| Crystal | Symmetry | System | Functional | Remark | Result |
|---|---|---|---|---|---|
| BaSr₂Ti₃O₉ | P3̄m1 | - | HSE06 hybrid DFT | - | theoretical smallest direct gap 3.480 eV |
| SrTiO₂Se | Pmm2 | at a pressure of 2.5 GPa | DFT-LDA | without LO-TO splitting | top zone-centre optical mode 741 cm⁻¹ |